Computed values

amorphous Ga-Zn oxide (Ga:Zn = 1:1), O atom (bonded to 1 Ga and 2 Zn; 3.13 Å from the defect) at interstitial H (charge -1; as H on metal; nearest metals Ga at 1.6 Å, Zn at 2.2 Å, Ga at 2.5 Å, Zn at 2.9 Å and Zn at 3.0 Å)
functional: HSE06 on r²SCAN geometries
remark: such values missed their lab check; a learned potential made the glass; usually not the lowest form at this charge
C_Q(¹⁷O): 4.89 MHz

an adatom of Al on the Se face on free-standing monolayer WSSe (Janus 2H)
functional: HSE06
remark: such values missed their lab check
(0/1+) donor level above the valence band: 1.56 eV
(0/1+) donor level below the conduction band: 0.68 eV
position of the +1/0 defect transition level relative to E_vac: -4.26 eV
(1−/0) acceptor level above the valence band: 2.45 eV
(1−/0) acceptor level below the conduction band: -0.21 eV
position of the 0/-1 defect transition level relative to E_vac: -3.36 eV